## gaseous BMe(OMe)2, name: dimethoxy(methyl)borane
binary-encounter-Bethe (BEB) theory on G0W0 levels//ωB97X-D3(BJ) results
remark: not checked against measurements
100 eV total electron ionisation (EI) cross-section: 14.1 Å²
200 eV total electron ionisation (EI) cross-section: 11.5 Å²
500 eV total electron ionisation (EI) cross-section: 6.89 Å²
1000 eV total electron ionisation (EI) cross-section: 4.21 Å²

## gaseous SH(OMe), name: hydrido(methoxo)sulfur
G0W0@ωB97X-D3(BJ)//ωB97X-D3(BJ) results
electron binding energy of occupied level 1, numbered downward from the highest with degenerate levels taken together: 9.6 eV
electron binding energy of occupied level 2, numbered downward from the highest with degenerate levels taken together: 11.1 eV
electron binding energy of occupied level 3, numbered downward from the highest with degenerate levels taken together: 12.9 eV
electron binding energy of occupied level 4, numbered downward from the highest with degenerate levels taken together: 14.0 eV
electron binding energy of occupied level 5, numbered downward from the highest with degenerate levels taken together: 16.0 eV
electron binding energy of occupied level 6, numbered downward from the highest with degenerate levels taken together: 16.3 eV

## cubic OsAl (No. 221), free-standing (100) slab, 1.05 nm thick,, thickness 7 atomic layers, two Al-terminated surfaces, T = 300 K, I ∥ [011]
PBEsol + non-self-consistent spin-orbit coupling on rescaled r2SCAN geometries results
remark: not checked against measurements
ballistic conductance normalised to width: 11.4 G₀/nm
ballistic conductance per unit cross-sectional area: 0.846 ×10¹⁵ S/m²
per-area ballistic conductance ratio (G/A)/(G/A)_bulk: 0.677
CRTA conductivity divided by the bulk value at identical τ: 0.578

## InGaZnO4 (P2/m), interstitial F next to interstitial F, with its cations ordered, net spin 0 μB at charge 0 and 1 μB at charge -1, in a metastable form at charge 0
DFT-HSE06 results
remark: a lower electronic state was found; it has rearranged away from the named sites; one charge is never the lowest (negative U); one vibration describes it poorly; such barriers missed their lab check, and real ones can be far lower
electron capture barrier E<sub>b</sub> (classical, CCD, initial charge state q = 0): 1.76 eV
classical h⁺ capture barrier (CCD curve crossing, q<sub>initial</sub> = -1): 0.48 eV

## aqueous [WO(H3SiO4)(OH)2(H2O)2], distorted octahedral, doublet, ligand bound by 1 O, protonated at O ×3; ligand, in any protonation state: silicate
ωB97M-V/SMD//B3LYP-D4 with no outer waters results
Wiberg bond order between tungsten and the coordinating oxygen of the ligand: 0.57
Wiberg bond index (WBI) of the W–oxo bond: 1.76
min. W–O(hydroxo) Wiberg bond order (WBO): 0.72
maximum W–OH Wiberg bond index: 0.77
smallest Wiberg bond order among the W–OH2 bonds: 0.18
highest Wiberg bond index (WBI) between W and a coordinated water molecule: 0.34

## 4H-SiC (P63mc), Sc on Si's site, 4H polytype, charge 0, spin 1/2, on the quasi-cubic site of Si, about Cs symmetry, nucleus: C with 4 Si at 1.90 to 1.93 Å, 3.18 Å from the atom with the most spin
r2SCAN on HSE06 geometries results
remark: in a test radical the isotropic part was over 25% off the all-electron value
¹³C isotropic hyperfine parameter a<sub>iso</sub>: 4.39 MHz
anisotropic ¹³C HFC A<sub>aniso</sub> (A∥ = A<sub>iso</sub> + 2A_aniso): 3.68 MHz

## the reaction cyclo[CCCH2CHCCHCH2CH]* → cyclo[CCCHCH2CHCCHCH]* + H* on Pt(111)
optB88-vdW//rev-vdW-DF2 results
remark: the same calculation in rev-vdW-DF2 missed its lab check
activation energy from the adsorbed reactant: 1.07 eV

## (100) surface of silicon, initially bare with p(2×2) buckled dimers, after addition of 13.5 fluorine atoms per square nanometer, one impact of a neutral 15 eV Ar atom, incident along the surface normal, impact point 0.1 Å from the centre of the widest gap among the topmost atoms, path 1.44 Å from F at 0.5 Å below the top and 0.89 Å from Si at 3.5 Å below the top, substrate at 0 K, depths relative to the highest host atom, positive downward
r2SCAN molecular dynamics results
remark: one trajectory, not a mean
depth coordinate of the projectile at time 1.3 fs: -3.01 angstrom
depth coordinate of the projectile at time 8.9 fs: -2.36 angstrom
depth coordinate of the projectile at time 16.6 fs: -1.71 angstrom
depth coordinate of the projectile at time 24.3 fs: -1.07 angstrom
depth coordinate of the projectile at time 32.6 fs: -0.43 angstrom
depth coordinate of the projectile at time 41.7 fs: 0.19 angstrom

## a-GaZnO (Ga:Zn = 2:1), O atom (neighbours Ga at 1.80 Å (which has 4 O), Zn at 2.03 Å (4 O), Zn at 2.06 Å (5 O), Zn at 2.14 Å (4 O)), defect-free quenched configuration #2, spectral broadening 1 eV, measured ZnO peak used as the energy calibration standard
LAK with a full core hole on r2SCAN geometries results
remark: such values missed their lab check; a learned potential made the glass
photon energy at which the O K-edge absorption cross section first reaches 0.25 Mb: 531.78 eV
centroid energy of the O K-edge absorption spectrum between 528 and 548 eV: 538.46 eV
O K-edge XAS peak position (1st of 3 peaks): 535.5 eV
E<sub>peak</sub> (O K-edge XAS, 2nd of 3 peaks): 537.8 eV
energy of the 3rd of 3 peaks in the O K-edge XAS spectrum: 546.5 eV

## polar orthorhombic (Pca21) Hf0.5Zr0.5O2 with Ti on 12.5% of the cation sites, clamped to the polar phase's (111) plane at 0% biaxial strain, in its own lowest orientation, one quasi-random Hf14Zr14Ti4O64 cell
DFT-PBEsol results
remark: not checked against measurements
minimum pseudocubic lattice parameter: 4.986 angstrom
intermediate-length cell edge in the pseudocubic setting: 5.029 angstrom
maximum pseudocubic lattice parameter: 5.230 angstrom

## 2H-AlN, defect pair of zirconium incorporated on the aluminum sublattice and a hydrogen interstitial, charge +1, spin 1/2, about Cs symmetry, nucleus: Al with 4 N at 1.88 to 1.90 Å, 3.63 Å from the atom with the most spin
DFT-HSE06 results
remark: this charge is never the stable one; the sign means little, as η is near 1
²⁷Al quadrupolar coupling constant: -1.69 MHz
η: 0.99

## bare bixbyite In2O3(111), etch step *In + *OH + HF(g) → *In-F + H2O(g) (HF turning OH into H2O; once the site has reacted with 1 HF), 1.78 nm² cell
transition-state theory on RPBE//r2SCAN+rVV10 results
remark: not checked against measurements; the barrier may be largely the molecule's release from another site
log10 reaction rate (s⁻¹ per free site, from gas, 1 Torr, 250 °C): -0.3
log10 reaction rate (s⁻¹ per free site, from gas, 1 Torr, 600 °C): 1.5
log₁₀ of the surface reaction rate constant k (s⁻¹) from the adsorbed state at 25 °C: -3.2
log₁₀ of the surface reaction rate constant k (s⁻¹) from the adsorbed state at 250 °C: 4.3
log₁₀ of the surface reaction rate constant k (s⁻¹) from the adsorbed state at 600 °C: 8.4

## zincite (ZnO), palladium incorporated on the zinc sublattice, charge +2, spin 1, about C3v symmetry, nucleus: O with 1 Pd at 2.00 Å and 3 Zn at 2.01 to 2.06 Å, 2.0 Å from the atom with the most spin, mean of 3 alike
r2SCAN on HSE06 geometries results
¹⁷O nuclear quadrupole coupling e²Qq/h: -4.76 MHz
net unpaired spin inside the atomic Voronoi polyhedron: 0.286 electrons

## amorphous-phase Hf<sub>2</sub>Si<sub>2</sub>O<sub>5</sub>N<sub>2</sub>, reaction Hf-O + NH3 → Hf-NH2 + H-O of one molecule with one Hf-O bond, one reaction site selected for a low transition state, bond length 2.24 Å, 6 O on the attacked Hf, 1 Si and 2 Hf on the leaving O, angles to that bond at O of 98° and 142°
PBE0-D3(BJ) on r2SCAN+rVV10 geometries results
remark: not checked against measurements; a learned potential made the glass; other bonds change too; the search is unsure in glasses with a metal; includes a lasting rearrangement of the glass
energy of the pre-reaction complex relative to the gas-phase molecule and the bare glass: -0.66 eV

## N-doped amorphous Ga-Zn-O (one N_O, Ga:Zn = 5:1)
DFT-r2SCAN results
remark: a learned potential made the glass; not checked against measurements, and a related check on crystals missed
transition energy E(+1/-1), standard deviation over sites: 0.27 eV
standard deviation of ε(+1/-1) − E<sub>VBM</sub> across sites: 0.28 eV

## amorphous SiO<sub>2</sub> with an areal OH density of 4.1 groups/nm², reaction O-H* + O-VOCl2* → (O)2VOCl* + HCl (later ligand exchange; following O-H* + VOCl3 → O-VOCl2* + HCl; the grafted V is bonded to one O of the surface), 1.45 nm² surface cell
r2SCAN+rVV10 results
remark: this method missed its lab check on barriers; one patch of a glass that a learned potential made
barrier height with respect to the start of the path: 0.66 eV
energy barrier of the reverse surface reaction, from adsorbed products: 0.20 eV
maximum uphill energy along the full pathway through desorption, from any state to any later one: 0.73 eV

## Ga-doped Si<sub>3</sub>Ge (P-4m2, 0.521% of Si sites substituted, 1.9×10²⁰ cm⁻³), chemically ordered alloy, neutral supercell dopants, site coordinated by 2 Si + 2 Ge, host r2SCAN lattice constants, mm2 site symmetry, SOC neglected
LAK on r2SCAN geometries results
remark: not checked against measurements; another form is close in energy, and other methods may prefer it
penetration of the Fermi level into the valence band: 0.100 eV
ε<sub>c</sub> − ε<sub>F</sub>: 0.990 eV

## a-In–Ga–Zn–O with cation ratio In:Ga:Zn = 1:2:1, O atom (neighbours Ga at 1.82 Å (which has 4 O), In at 2.11 Å (5 O), In at 2.18 Å (5 O); 3.09 Å from the defect) at an O vacancy (charge 0; the missing O was bonded to 2 In and 1 Ga; nearest metals Zn at 1.5 Å, Ga at 1.8 Å, In at 2.2 Å, In at 2.4 Å and In at 3.7 Å)
LAK on r2SCAN geometries results
remark: such values missed their lab check; a learned potential made the glass
¹⁷O quadrupole coupling constant (C_Q): 5.93 MHz
quadrupole asymmetry parameter η: 0.36

## Cu(CH3CH(CH3)NC(CH2)NCH(CH3)CH3) adsorbed on Al/Cu-terminated η2-CuAl(001) (axes b < c < a)
rev-vdW-DF2 results
Bader charge on the adsorbate (net): -1.87 e
Δφ on adsorption at 1.48 nm² per adsorbate: -0.63 eV
top harmonic vibrational frequency of the adsorbed species: 3075 cm-1

## m-ZrO<sub>2</sub>, defect pair of fluorine incorporated on the oxygen sublattice and scandium incorporated on the zirconium sublattice, most favourable atomic arrangement for each defect charge
DFT-HSE06 results
remark: not checked against measurements
(0/+) CTL above the VBM: 0.32 eV
shift per unit pressure of the (+1/0) defect level measured from the valence band edge, E<sub>T</sub> − E<sub>V</sub>: -5 meV/GPa
pressure coefficient of the energy separation from the (+1/0) level up to the CBM: 1 meV/GPa

## amorphous-phase GeSe<sub>2</sub>, reaction Se-Se + CH3OH → Se-OCH3 + H-Se of one molecule with one Se-Se bond, bond length 2.35 Å at one typical site, Se under attack bonded to 1 Se and 1 Ge, leaving Se to 1 Se and 1 Ge, inclined 100° to the bond
rev-vdW-DF2 on r2SCAN+rVV10 geometries results
remark: not checked against measurements; a learned potential made the glass
energy of the pre-reaction complex relative to the gas-phase molecule and the bare glass: -0.42 eV

## m-HfO<sub>2</sub>, defect pair of yttrium incorporated on the hafnium sublattice and a copper interstitial, charge +1, spin 1/2, about C1 symmetry, nucleus: Cu with 4 O at 1.90 to 1.92 Å and 2 Hf at 2.55 Å, part of the defect and with the most spin
DFT-HSE06 results
remark: transition-metal guests' couplings missed their lab check; much of the isotropic part may be the PAW potential's error; the orbital term is left out, and may be large
⁶³Cu A-tensor eigenvalue with the smallest absolute value: -120 MHz
⁶³Cu principal hyperfine coupling constant (intermediate in magnitude): -122 MHz
largest-magnitude principal ⁶³Cu HFCC: -890 MHz
⁶³Cu Fermi contact term due to core polarisation: -191 MHz

## the reaction Al(C2H5)2(Cp)* → Al(C2H5)2* + (Cp)* on Al/Rh-terminated RhAl(110)
harmonic transition-state theory on rev-vdW-DF2 results
remark: this method missed its lab check on barriers; an adsorbate's ring lies on the surface, and has nearly left its metal
log10(k<sub>1</sub>/s⁻¹), forward step, T = 200 °C: 7.6
log10(k<sub>1</sub>/s⁻¹), forward step, T = 300 °C: 8.8
log10(k<sub>1</sub>/s⁻¹), forward step, T = 400 °C: 9.7

## single Y atom adsorbed on Au(111)
r2SCAN+rVV10 results
remark: this method missed its lab check on barriers
activation energy for adatom hopping along the easiest direction: 0.072 eV
surface exchange barrier: 0.346 eV

## hexagonal Ti<sub>2</sub>AlN (No. 194), migration of the iron interstitial
RPBE on r2SCAN geometries results
magnetic moment of Fe at the transition state: 1.64 μ_B

## HfSiO4 (I41/amd), Si on Hf's site next to a vacancy of Hf, in its lowest form at each charge
DFT-r2SCAN results
remark: not checked against measurements
(-/0) CTL above the VBM: 0.48 eV
shift per unit pressure of the (0/-1) defect level measured from the valence band edge, E<sub>T</sub> − E<sub>V</sub>: 7 meV/GPa
pressure coefficient of the energy separation from the (0/-1) level up to the CBM: 18 meV/GPa

## aqueous acid–base equilibrium [Ta(C<sub>3</sub>H<sub>2</sub>O<sub>4</sub>)(C<sub>3</sub>H<sub>3</sub>O<sub>4</sub>)(OH)<sub>2</sub>(H<sub>2</sub>O)] ⇌ H⁺ + [Ta(C<sub>3</sub>H<sub>2</sub>O<sub>4</sub>)(C<sub>3</sub>H<sub>3</sub>O<sub>4</sub>)(OH)<sub>3</sub>]⁻, ligand, in any protonation state: malonate
LC-ωPBE-D3(BJ)/SMD//B3LYP-D4 with no outer waters and a literature proton hydration energy results
remark: the same calculation in ωB97M-V/SMD missed its lab check; the method's mean absolute error on like measurements is 4.1 log units
ionisation constant pKa at 25 °C: -4.1

## hydrogenated amorphous silicon carbide (a-SiC:H, 42 at.% H, Si<sub>40</sub>C<sub>44</sub>H<sub>60</sub> cell), reaction Si-Si + CH3OH → Si-OCH3 + H-Si of one molecule with one Si-Si bond, at a 2.47 Å bond chosen as representative, where the Si under attack is bound to 3 C and 1 Si and the departing Si to 3 C and 1 Si, the latter's back bonds at 94°, 119° and 126° to the bond
r2SCAN+rVV10 results
remark: the glass is a bond-switching model
zero-point contribution to the precursor-state energy (referenced to the gas-phase molecule and pristine glass): 0.13 eV
transition-state ΔZPE with respect to the free molecule and the bare glass: -0.02 eV
reaction-energy zero-point correction ΔZPE (free gas and pristine glass as reference): 0.09 eV

## reaction CH3C(CH2)C(CH3)CH3* → dmbd* + H* on Al/Ru-terminated RuAl(110), dmbd: 2,3-dimethylbutadiene
harmonic transition-state theory on optB88-vdW//rev-vdW-DF2 results
remark: the same calculation in rev-vdW-DF2 missed its lab check on barriers
log10(k<sub>1</sub>/s⁻¹), forward step, T = 200 °C: 11.4
log10(k<sub>1</sub>/s⁻¹), forward step, T = 300 °C: 11.6
log10(k<sub>1</sub>/s⁻¹), forward step, T = 400 °C: 11.7
log10 of the reverse reaction rate per site in s⁻¹ at unit coverages and 300 °C: 7.0

## theta-Al<sub>2</sub>O<sub>3</sub>, defect pair of the aluminum vacancy and a hydrogen interstitial, charge -1, spin 1/2, on the Al site with 4 O at a mean 1.77 Å, about Cs symmetry, nucleus: Al with 4 O at 1.75 to 1.80 Å, 3.13 Å from the atom with the most spin, mean of 2 alike
DFT-HSE06 results
remark: the isotropic part lacks core polarization
isotropic hyperfine parameter a for ²⁷Al: -1.10 MHz
²⁷Al dipolar hyperfine coupling b (A<sub>∥</sub> = a<sub>iso</sub> + 2b): 0.58 MHz

## Ti at the coincidence interface of W(001) with TiN(001), one solute atom per 0.80 nm², matched at 8:9 surface cells, rotated by 45°, TiN strained by -0.2% and -0.2%
DFT-r2SCAN results
remark: this method missed its lab check; an idealized interface, with no sites tried inside the TiN
free-surface minus interface segregation energy per solute atom (Rice-Wang, negative = embrittling), with the solute on the TiN fracture surface: 3.38 eV
ΔW<sub>sep</sub>/A, solute on the TiN fracture surface: 0.67 J/m^2

## an O dangling bond (backed by one Si) with added CH3 near the interface of SiO2 on Si0.75Ge0.25(001) strained to Si, 5.4 Å into the amorphous SiO2 from interface 1
HISS results
remark: one site in one model; the site was built around H, so may be tight; a lower structure may be missing; not checked against measurements
CH<sub>3</sub> dissociation energy to the free CH<sub>3</sub> radical, Fermi level at the valence-band edge of Si<sub>0.75</sub>Ge<sub>0.25</sub>: 3.99 eV
E<sub>b</sub> relative to an isolated CH<sub>3</sub> radical (positive if bound), E<sub>F</sub> at midgap of Si<sub>0.75</sub>Ge<sub>0.25</sub>: 3.41 eV
binding energy (positive if bound) relative to a free CH<sub>3</sub> radical, Fermi level at the CBM of Si<sub>0.75</sub>Ge<sub>0.25</sub>: 2.82 eV